DFT results

## AcZn2PN4 (space group I-42m), (100)-plane biaxial strain: +1.5%
r²SCAN results
lowest zone-center optical phonon frequency (negative if imaginary): 141.3 cm^-1
ε∞ (isotropic average): 6.131
mean long-wavelength refractive index: 2.476

## LiIrS2 (space group P3m1)
PBEsol+SOC results
directionally averaged hole effective mass (harmonic mean): 1.106 m_e